Calculated properties

At the DFT (r2SCAN) level, GaAl2N3 (Cm) shows a largest eigenvalue of κ_lat (r2SCAN, phonon BTE, T = 300 K) of 156.10 W/(m K).
At the DFT (r2SCAN) level, CuMg2GaS4 (I-42m) shows a largest eigenvalue of κ_lat (r2SCAN, phonon BTE, T = 300 K) of 6.79 W/(m K).
At the r2SCAN+rVV10 level, AgAl5S8 (F-43m) shows a largest eigenvalue of κ_lat (r2SCAN, phonon BTE, T = 300 K) of 3.44 W/(m K).
At the DFT (r2SCAN) level, Ba5Sb4 (Cmce) shows a largest eigenvalue of κ_lat (r2SCAN, phonon BTE, T = 300 K) of 0.95 W/(m K).
At the DFT (r2SCAN) level, ZnHfN2 (P3m1) shows a largest eigenvalue of κ_lat (r2SCAN, phonon BTE, T = 300 K) of 9.47 W/(m K).
At the DFT (r2SCAN) level, Sc4Ga4O11 (P1) shows a largest eigenvalue of κ_lat (r2SCAN, phonon BTE, T = 300 K) of 3.10 W/(m K).
At the DFT (r2SCAN) level, CeTh3O8 (R-3m) shows a largest eigenvalue of κ_lat (r2SCAN, phonon BTE, T = 300 K) of 10.47 W/(m K).
At the DFT (r2SCAN) level, CuMg2AlSe4 (I-42m) shows a largest eigenvalue of κ_lat (r2SCAN, phonon BTE, T = 300 K) of 5.64 W/(m K).
According to DFT (r2SCAN), Cu2MgSiSe4 (I-42m) has a largest eigenvalue of κ_lat (r2SCAN, phonon BTE, T = 300 K) of 4.96 W/(m K).
According to DFT (r2SCAN), BaMg2F6 (Pnma) (temperature: 300) has a largest eigenvalue of κ_lat (r2SCAN, phonon BTE, T = 300 K) of 3.57 W/(m K), an isotope-pure κph at T = 300 K, averaged over directions (BTE, r2SCAN) of 2.79 W/(m K), a relative weight of four-phonon processes in the scattering of heat-conducting phonons at 300 K (r2SCAN Boltzmann transport) of 7.1 %, a r2SCAN BTE mean free path Λ50 at 50% thermal conductivity accumulation at 300 K of 22.6 nm, a phononic thermal conductivity κph parallel to the crystallographic a axis at 300 K from the BTE at the r2SCAN level of 2.22 W/(m K) and a b-axis lattice thermal conductivity at 300 K from the Boltzmann transport equation with r2SCAN of 3.57 W/(m K).
At the DFT (r2SCAN) level, ilmenite-type NaNbO3 (R-3) shows a largest eigenvalue of κ_lat (r2SCAN, phonon BTE, T = 300 K) of 6.10 W/(m K).
At the r2SCAN+D4 level, SiTe (Cmc2_1) shows a largest eigenvalue of κ_lat (r2SCAN, phonon BTE, T = 300 K) of 14.19 W/(m K).
At the DFT (r2SCAN) level, MgTeO4 (P2_1/c) (temperature: 300) shows a largest eigenvalue of κ_lat (r2SCAN, phonon BTE, T = 300 K) of 25.18 W/(m K), an isotope-pure κph at T = 300 K, averaged over directions (BTE, r2SCAN) of 19.25 W/(m K), a relative weight of four-phonon processes in the scattering of heat-conducting phonons at 300 K (r2SCAN Boltzmann transport) of 3.0 %, a r2SCAN BTE mean free path Λ50 at 50% thermal conductivity accumulation at 300 K of 51.6 nm, a phononic thermal conductivity κph parallel to the crystallographic a axis at 300 K from the BTE at the r2SCAN level of 13.98 W/(m K) and a b-axis lattice thermal conductivity at 300 K from the Boltzmann transport equation with r2SCAN of 17.35 W/(m K).
According to DFT (r2SCAN), zinc-blende BeS (F-43m) has a largest eigenvalue of κ_lat (r2SCAN, phonon BTE, T = 300 K) of 149.78 W/(m K).
At the DFT (r2SCAN) level, OsGe (P2_13) shows a largest eigenvalue of κ_lat (r2SCAN, phonon BTE, T = 300 K) of 9.04 W/(m K) and a κL/κL,bulk for a grain size of 50 nm (r2SCAN, 300 K) of 53.1 %.
At the DFT (r2SCAN) level, Sr2YNbO6 (P2_1/c) shows a largest eigenvalue of κ_lat (r2SCAN, phonon BTE, T = 300 K) of 3.03 W/(m K).
At the DFT (r2SCAN) level, α-Mg2C3 shows a largest eigenvalue of κ_lat (r2SCAN, phonon BTE, T = 300 K) of 33.24 W/(m K).
According to DFT (r2SCAN), Ca3(BO3)P (P63/mmc) has a largest eigenvalue of κ_lat (r2SCAN, phonon BTE, T = 300 K) of 3.64 W/(m K).
At the r2SCAN+rVV10 level, Cu2MgGeTe4 (I-42m) shows a largest eigenvalue of κ_lat (r2SCAN, phonon BTE, T = 300 K) of 6.68 W/(m K).
At the DFT (r2SCAN) level, CaMg2Al2N4 (Cm) shows a largest eigenvalue of κ_lat (r2SCAN, phonon BTE, T = 300 K) of 17.67 W/(m K).
At the DFT (r2SCAN) level, GdAgTe2 (P-421m) (temperature: 300, grain: 20) (remark: without scattering by spins) shows a largest eigenvalue of κ_lat (r2SCAN, phonon BTE, T = 300 K) of 0.98 W/(m K), an isotope-pure κph at T = 300 K, averaged over directions (BTE, r2SCAN) of 0.98 W/(m K), a phononic thermal conductivity κph parallel to the crystallographic a axis at 300 K from the BTE at the r2SCAN level of 0.98 W/(m K), a b-axis lattice thermal conductivity at 300 K from the Boltzmann transport equation with r2SCAN of 0.98 W/(m K) and a lattice thermal conductivity along [001] at 300 K obtained by solving the BTE with r2SCAN force constants of 0.97 W/(m K).
According to DFT (r2SCAN), ordered Mg2Ge0.5Si0.5 (R-3m) has a largest eigenvalue of κ_lat (r2SCAN, phonon BTE, T = 300 K) of 7.14 W/(m K).
According to r2SCAN+rVV10, ordered ZnTe0.8S0.2 (I-4) (temperature: 300) has a largest eigenvalue of κ_lat (r2SCAN, phonon BTE, T = 300 K) of 10.39 W/(m K), an isotope-pure κph at T = 300 K, averaged over directions (BTE, r2SCAN) of 10.48 W/(m K), a relative weight of four-phonon processes in the scattering of heat-conducting phonons at 300 K (r2SCAN Boltzmann transport) of 14.6 %, a r2SCAN BTE mean free path Λ50 at 50% thermal conductivity accumulation at 300 K of 201.0 nm, a phononic thermal conductivity κph parallel to the crystallographic a axis at 300 K from the BTE at the r2SCAN level of 10.39 W/(m K) and a b-axis lattice thermal conductivity at 300 K from the Boltzmann transport equation with r2SCAN of 10.39 W/(m K).
At the DFT (r2SCAN) level, Ra2Sc2O5 (Pbam) shows a largest eigenvalue of κ_lat (r2SCAN, phonon BTE, T = 300 K) of 5.35 W/(m K).